Calculated properties

When the (110) surface of Ir2ZnGa (P4/mmm) (8.5 Å film) is calculated with PBEsol, the work function is 5.12 eV.